First-principles data

In6AlP7 (space group I-4m2)
functional: DFT-LDA
lattice constant a: 4.086 angstrom
c-axis length: 40.35 angstrom
ρ: 4.597 g cm⁻³
mean nearest-neighbour (NN) spacing: 2.491 angstrom

1T-HfSe2
functional: PBE+D3(BJ)
lattice constant a: 3.716 angstrom
c-axis length: 6.066 angstrom
ρ: 7.702 g cm⁻³
mean nearest-neighbour (NN) spacing: 2.669 angstrom
shortest bond length from Hf to its first coordination sphere: 2.669 angstrom
largest Hf–ligand distance in the first coordination shell: 2.669 angstrom
expt.: a = 3.741 Å (CdI2 type), density = 7.46 g/cm³